Hf₂ZrTaSi₂ (Fmm2); GGA-PBEsol; resistivity at 300 K: 27.0 μΩ cm
ZnCdPb₂P₃As (P1); r²SCAN; density: 6.042 g/cm³; mean distance to the nearest neighbour: 2.480 Å; lattice constant a: 5.905 Å; lattice constant b: 5.929 Å; lattice constant c: 7.276 Å; mean distance from the Pb site to its 4 nearest neighbours: 2.650 Å